DFT results

At the rev-vdW-DF2 level, the reaction Al(N(CH3)2)2(Me-amd)* → Al(N(CH3)2)2* + Me-amd* on Al-terminated NiAl(100) (Me-amd: N,N'-dimethylacetamidinate) (remark: the barrier may be far too high, as the path may not begin at the reactant's lowest pose) shows a breaking Al-N bond distance at the TS of 3.29 angstrom, an abs(ν_imag) at the TS, rigid slab of 31 cm^-1, a net adsorbate charge at the transition state from Bader analysis of -2.93 e and an E_ZPE(TS) − E_ZPE(IS) of -0.03 eV.